[CHGNet 0.3.0 (machine-learned potential)] rhombohedral Fe5Co2Pt (R3m), (0001) biaxial strain, ε = +4.5%: E_strain = 35.32 meV/atom, average in-plane normal stress (+ tensile, − compressive) = 10.35 GPa
[GFN1-xTB (tight binding)] rhombohedral Pd6Se (R-3m), ε = +2% along [1-100], all other strain components zero: E_strain = 4.179 meV/atom, uniaxial stress (+ tensile, − compressive) = 3.302 GPa
[HSE06+D3(BJ)] laitakarite (Bi4Se3), (10-10) biaxial strain, ε = +1%: E_strain = 1.279 meV/atom, average in-plane normal stress (+ tensile, − compressive) = 0.719 GPa
[PET-OMat-S (machine-learned potential)] orthorhombic Cu2GaAlSe4 (Aem2), (001) biaxial strain, ε = +3.6%: E_strain = 11.03 meV/atom, average in-plane normal stress (+ tensile, − compressive) = 2.134 GPa